Calculated properties

[r²SCAN ΔSCF on r²SCAN+rVV10 geometries] MgO with a hydroxylated (111) face carrying bridging OH at an areal density of 13.1 nm⁻², Mg atom (in C5H5MgO3; bonded to C, and to 3 O of the surface) of the adsorbed product of the step O-Mg(C5H5)* + O3 → O-Mg(C5H5O3)* (earlier: MgCp2 binds at O-H and loses Cp as CpH), coverage 1.09 × 10¹⁴ cm⁻² (remark: its lab check passed, but had no case like this; the product may have lower forms): Mg 2p3/2 relative binding energy (substrate line set to zero) = 0.65 eV, initial-state term of ΔEB(Mg 2p3/2) relative to the substrate line = 0.69 eV, Mg 2p3/2 core-level shift from the substrate line (final-state part only) = -0.04 eV